hexagonal C2NbSi(10-10) surface (space group P63mc), film 5.5 angstroms in thickness by PBE (remark: doubtful: it includes the strain energy of another functional's geometry) => surface energy 1.7 J/m2
FeNi2Zn (space group Pmmm), (110) surface, 8.1 Å film by PBEsol => mean distance to the nearest neighbour 2.412 Å, distance between the film's outermost nuclei 6.539 Å, shortest distance between two atoms 2.382 Å